At the PBEsol, for one domain at 0 K level, KBH4 [F-43m] shows an unsigned longitudinal piezoelectric modulus d in the c direction of 0.0 pC/N. At the r2SCAN, for one domain at 0 K level, NaHoTi2O6 [Pmn21] shows an unsigned longitudinal piezoelectric modulus d in the c direction of 7.2 pC/N. According to r2SCAN, for one domain at 0 K, KBi2SbO6 [R3] has an unsigned longitudinal piezoelectric modulus d in the c direction of 32.7 pC/N. At the r2SCAN+rVV10, for one domain at 0 K level, ScGaN2 [Pmc21] shows an unsigned longitudinal piezoelectric modulus d in the c direction of 37.0 pC/N. At the r2SCAN, for one domain at 0 K level, Dy3CuGeS7 [No. 173] shows an unsigned longitudinal piezoelectric modulus d in the c direction of 64.6 pC/N. According to r2SCAN+rVV10, for one domain at 0 K, Li2MgI4 [No. 121] has an unsigned longitudinal piezoelectric modulus d in the c direction of 0.0 pC/N. According to PBEsol, for one domain at 0 K, LiTaO2 [No. 160] has an unsigned longitudinal piezoelectric modulus d in the c direction of 0.4 pC/N. At the r2SCAN, for one domain at 0 K level, CsNa2Li2Cl5 [Amm2] shows an unsigned longitudinal piezoelectric modulus d in the c direction of 37.4 pC/N. According to r2SCAN, for one domain at 0 K, CaNbO3(OH) [No. 29] has an unsigned longitudinal piezoelectric modulus d in the c direction of 16.9 pC/N. According to PBEsol, for one domain at 0 K, CsPbClF2 [P3m1] has an unsigned longitudinal piezoelectric modulus d in the c direction of 2.7 pC/N. According to PBEsol, for one domain at 0 K, sodium thioarsenate [No. 31] has an unsigned longitudinal piezoelectric modulus d in the c direction of 20.9 pC/N. At the r2SCAN, for one domain at 0 K level, CuSc3SiS7 [No. 173] shows an unsigned longitudinal piezoelectric modulus d in the c direction of 16.0 pC/N.